Computed values

According to LDA, cubic BaCaScTaO6 [F-43m] has a relative permittivity εr (electronic contribution, averaged over directions) of 4.936, a mean long-wavelength refractive index of 2.222 and an optical birefringence (extraordinary minus ordinary) of 0.000. At the r²SCAN level, tetragonal Na2HfBrI5 [I4mm] shows a relative permittivity εr (electronic contribution, averaged over directions) of 3.222, a mean long-wavelength refractive index of 1.795 and an optical birefringence (extraordinary minus ordinary) of -0.058. According to r2SCAN+D4, monoclinic TlLiZn3O4 [Cm] (in the unit cell of TlLiCd3O4) (remark: doubtful: a control may not isolate what it is meant to, or may not be quite as described) has a relative permittivity εr (electronic contribution, averaged over directions) of 4.705. At the PBEsol level, monoclinic Cs2OsO2Br4 [C2/m] shows a relative permittivity εr (electronic contribution, averaged over directions) of 3.245 and a mean long-wavelength refractive index of 1.801. According to r²SCAN, hexagonal ordered Mg0.5Hg0.5I [P63/mmc] has a relative permittivity εr (electronic contribution, averaged over directions) of 3.468, a mean long-wavelength refractive index of 1.862 and an optical birefringence (extraordinary minus ordinary) of -0.153. At the HLE16 level, monoclinic YTl2BiSe2S2 [P2/m] shows a relative permittivity εr (electronic contribution, averaged over directions) of 7.953 and a mean long-wavelength refractive index of 2.820. At the LDA level, Ga2Al2P3As [P3m1] (remark: doubtful) shows a relative permittivity εr (electronic contribution, averaged over directions) of 9.924 and a mean long-wavelength refractive index of 3.150. According to HLE16, monoclinic SrCaCdTeO6 [Cm] (in the unit cell of SrCaMgTeO6) has a relative permittivity εr (electronic contribution, averaged over directions) of 3.453 and a mean long-wavelength refractive index of 1.858. According to r2SCAN+D3(BJ)-ATM, rhombohedral Ca2AlTaO6 [R-3] has a relative permittivity εr (electronic contribution, averaged over directions) of 4.004, a mean long-wavelength refractive index of 2.001 and an optical birefringence (extraordinary minus ordinary) of -0.031. At the PBEsol level, orthorhombic IrAlS [Pmn21] (remark: doubtful) shows a relative permittivity εr (electronic contribution, averaged over directions) of 18.09 and a mean long-wavelength refractive index of 4.253. According to PBEsol, tetragonal Ba2BeN2 [I4/mmm] (remark: doubtful) has a relative permittivity εr (electronic contribution, averaged over directions) of 6.749 and a mean long-wavelength refractive index of 2.598. At the r²SCAN level, orthorhombic ordered Cd0.25Zn0.75S [Amm2] shows a relative permittivity εr (electronic contribution, averaged over directions) of 5.473 and a mean long-wavelength refractive index of 2.339. According to PBEsol, tetragonal MgCd2STe2 [I-4m2] (remark: doubtful) has a relative permittivity εr (electronic contribution, averaged over directions) of 6.950 and a mean long-wavelength refractive index of 2.636. According to PBEsol, Al2Se5 [I4/m] has a relative permittivity εr (electronic contribution, averaged over directions) of 10.25 and a mean long-wavelength refractive index of 3.202. At the PBEsol level, orthorhombic Na2SiP2 [Ibam] (remark: doubtful) shows a relative permittivity εr (electronic contribution, averaged over directions) of 6.983 and a mean long-wavelength refractive index of 2.643. At the r²SCAN level, orthorhombic ordered NaIn0.5Ga0.5H2 [Amm2] (+0.8% uniaxial deformation along [001]) (remark: doubtful) shows a relative permittivity εr (electronic contribution, averaged over directions) of 6.242 and a mean long-wavelength refractive index of 2.498. At the r²SCAN level, AuAl3As2Se2 [P-4m2] (remark: doubtful) shows a relative permittivity εr (electronic contribution, averaged over directions) of 8.227 and a mean long-wavelength refractive index of 2.868. At the r²SCAN level, tetragonal CaMgAgAlS4 [I-4] shows a relative permittivity εr (electronic contribution, averaged over directions) of 4.367, a mean long-wavelength refractive index of 2.090 and an optical birefringence (extraordinary minus ordinary) of -0.085. According to PBEsol, monoclinic CsCdAs [C2/m] (remark: doubtful) has a relative permittivity εr (electronic contribution, averaged over directions) of 8.642 and a mean long-wavelength refractive index of 2.940. According to r²SCAN, monoclinic Ca6SSe5 [C2/m] has a relative permittivity εr (electronic contribution, averaged over directions) of 5.002 and a mean long-wavelength refractive index of 2.236. At the r²SCAN level, RbLi2BiBr3Cl3 [P1] shows a relative permittivity εr (electronic contribution, averaged over directions) of 2.927 and a mean long-wavelength refractive index of 1.711. At the PBEsol level, orthorhombic Rb2PdSe2 [Immm] (in the unit cell of Cs2PdSe2) (remark: doubtful) shows a relative permittivity εr (electronic contribution, averaged over directions) of 6.356 and a mean long-wavelength refractive index of 2.521. According to EV93, hexagonal RbAcTe2 [P63/mmc] has a relative permittivity εr (electronic contribution, averaged over directions) of 5.115, a mean long-wavelength refractive index of 2.262 and an optical birefringence (extraordinary minus ordinary) of -0.251. According to LDA, rhombohedral KB2SbO6 [R-3] has a relative permittivity εr (electronic contribution, averaged over directions) of 2.921, a mean long-wavelength refractive index of 1.709 and an optical birefringence (extraordinary minus ordinary) of -0.211.